compound	case	functional	product-state length of the new Cl-Si bond [angstrom]
(101) surface of α-cristobalite SiO₂ with 4.9 F/nm²	ligand transfer F* + PCl3 → Cl* + PFCl2, which hands Cl to a top Si atom (originally bonded to 3 O and 1 F), 1.63 nm² cell	r²SCAN+rVV10	2.01